Compound & System & Functional & Remark & pre-reaction coadsorption energy of both molecules, negative when bound [eV] & net reaction energy including product desorption, relative to the separated reactants [eV] & Energy of the adsorbed product state with respect to the separated reactants [eV] & Desorption energy of the volatile product [eV] \\
\hline
amorphous SiO$_{2}$ with an OH coverage of 4.1 nm⁻² & etch step (*O)2SiF2 + HF(g) + HF(g) → (*O)SiF3 + *OH + HF(g) (HF breaking the Si-O back bond, with a second HF as the proton's relay; once the site has reacted with 1 HF), bonded neighbors of one Si in the initial state: F (1.57 Å), F (1.57 Å), O (1.61 Å), O (1.61 Å), lateral cell area 1.45 nm² & ωB97M-V//r²SCAN+rVV10 with a CCSD(T) cluster correction & not checked against measurements; one patch of a glass that a learned potential made; one site of one small amorphous model; the surface is metastable, as it has a lower form & -1.08 & -0.51 & -0.82 & 0.31 \\